First-principles data

Calculations on Sr3MnN3 (P63/m) with DFT-r2SCAN yield a largest atomic moment of 1.29 μB, a magnetisation of 0.18 T, a size of the spin polarisation at Fermi level of 99 % and a lead of parallel spins over the best other order of 16 meV per magnetic atom.